Within r2SCAN, neutral interstitial Ga in tetragonal GaLa₃O (space group P4/mmm) (25-atom cell) is found to have a maximum host-atom displacement Δr_max of 1.173 Å.

Within r2SCAN, the neutral H interstitial in trigonal Mg₂O₃Zn (space group P3̄m1) (24-atom cell) is found to have a maximum host-atom displacement Δr_max of 0.436 Å.

Neutral interstitial Zr in hexagonal Al₂PZr₆ (space group P6̄2m) (27-atom cell) was studied in r2SCAN, where its maximum host-atom displacement Δr_max equals 2.257 Å.

Within r2SCAN, a neutral N interstitial in TiTe (space group I41md) (36-atom cell) is found to have a maximum host-atom displacement Δr_max of 0.230 Å.